Simulation summary

[r2SCAN+rVV10] a free-standing (011) film of 8 cation layers cut from polar orthorhombic (Pca21) Hf0.5Zr0.5O2, polar axis c, Hf and Zr in alternate planes, with 2 H2O taken up on each face and 1 × (H⁺ taken off on the positive face and H⁺ added on the negative face) per 37 Å² cell (remark: not checked against measurements; sensitive to the arrangement of H): vacuum level offset ΔE_vac (positive polar face minus negative polar face) = 1.36 eV
[r2SCAN on r2SCAN+rVV10 geometries] freestanding (001)-oriented HfO₂ thin film 6 cation layers thick, cut from the ferroelectric orthorhombic Pca2_1 phase, polar axis along c, 1×2 cell, F⁻ adsorption on the positive face and F-for-O substitution on the negative face, 3 of each per 52 Å² cell (remark: not checked against measurements; it may have no barrier to the lower form; only metastable): vacuum level offset ΔE_vac (positive polar face minus negative polar face) = -0.60 eV
[r2SCAN+rVV10] freestanding (101)-oriented ZrO₂ thin film 8 cation layers thick, cut from the ferroelectric orthorhombic Pca2_1 phase, polar c direction, ε_∥ = +1.5% (biaxial), each 38 Å² cell carrying 1 extra OH⁻ on its positive surface and 1 extra H⁺ on its negative surface (remark: not checked against measurements; sensitive to the arrangement of H): vacuum level offset ΔE_vac (positive polar face minus negative polar face) = 1.44 eV, ionization energy shift with respect to the bare film (referenced to the bulk band edge, average of both faces) = 0.20 eV
[r2SCAN+rVV10] unsupported w-AlN(0001) film (P6_3mc, 6 cation layers), 2×2 supercell, 3 OH⁻ adsorbed on the positive surface and as many H⁺ on the negative surface per 33 Å² cell (remark: not checked against measurements; sensitive to the arrangement of H): vacuum level offset ΔE_vac (positive polar face minus negative polar face) = 1.60 eV